Calculations on ordered InP0.8As0.2 [R3m] (ε_biax = -3% in the (0001) plane) with PBE yield an average volume per atom of 25.9 Å^3/atom.

Calculations on La2Mn2I [P-6m2] with LAK yield an average DOS within approximately ±0.2 eV of the Fermi level of 0.506 states/eV per atom.